{"formula": "trigonal TaNbS4", "sg": "P-3m1, #164", "case": "2 + 2 superlattice", "xc": "LDA+SOC", "density of states N(E) averaged over approximately EF ± 0.4 eV [states/eV per atom]": 0.505}
{"formula": "orthorhombic Au3GaTe2Se2", "sg": "Fmm2, #42", "case": "1 + 1 superlattice", "xc": "OFR2", "density of states N(E) averaged over approximately EF ± 0.4 eV [states/eV per atom]": 0.478}
{"formula": "tetragonal NbVRu4Zn2", "sg": "P4/mmm, #123", "case": "2 + 2 superlattice", "xc": "DFT-PBEsol", "density of states N(E) averaged over approximately EF ± 0.4 eV [states/eV per atom]": 0.656}
{"formula": "Mg2LaSmCu4", "sg": "P-6m2", "case": "1 + 1 superlattice", "xc": "hybrid DFT (HSE06)", "density of states N(E) averaged over approximately EF ± 0.4 eV [states/eV per atom]": 0.580, "spin polarisation in the vicinity of the Fermi level [%]": 18.68, "maximum atom-resolved spin moment [μB]": 5.713}
{"formula": "Co4ZrTiSi4", "sg": "Pmmn", "case": "2 + 2 superlattice", "xc": "DFT (r2SCAN)", "density of states N(E) averaged over approximately EF ± 0.4 eV [states/eV per atom]": 0.522}
{"formula": "WNbS4", "sg": "P-6m2", "xc": "rev-vdW-DF2", "density of states N(E) averaged over approximately EF ± 0.4 eV [states/eV per atom]": 0.385}
{"formula": "Sc2TeSe", "sg": "R3m", "xc": "DFT (r2SCAN)", "density of states N(E) averaged over approximately EF ± 0.4 eV [states/eV per atom]": 0.451}
{"formula": "tetragonal Mn2FeIr2CoAlGa", "sg": "P-4m2, #115", "case": "2 + 2 superlattice", "xc": "DFT-PBEsol", "density of states N(E) averaged over approximately EF ± 0.4 eV [states/eV per atom]": 0.667, "spin polarisation in the vicinity of the Fermi level [%]": 81.32, "maximum atom-resolved spin moment [μB]": 2.884}
{"formula": "hexagonal Hf4Os2Al3In3", "sg": "P-6m2, #187", "case": "1 + 1 superlattice", "xc": "DFT (r2SCAN)", "density of states N(E) averaged over approximately EF ± 0.4 eV [states/eV per atom]": 0.590}
{"formula": "Mn4Fe2AlGa", "sg": "Pmmm", "case": "1 + 1 superlattice", "xc": "AM05", "density of states N(E) averaged over approximately EF ± 0.4 eV [states/eV per atom]": 0.946, "spin polarisation in the vicinity of the Fermi level [%]": 12.14, "maximum atom-resolved spin moment [μB]": 1.919}
{"formula": "V6MoFe", "sg": "Pm-3", "xc": "hybrid DFT (HSE06)", "density of states N(E) averaged over approximately EF ± 0.4 eV [states/eV per atom]": 0.779}
{"formula": "hexagonal AgHgAlGaO4", "sg": "P-6m2, #187", "case": "2 + 2 superlattice", "xc": "DFT (r2SCAN)", "density of states N(E) averaged over approximately EF ± 0.4 eV [states/eV per atom]": 0.285}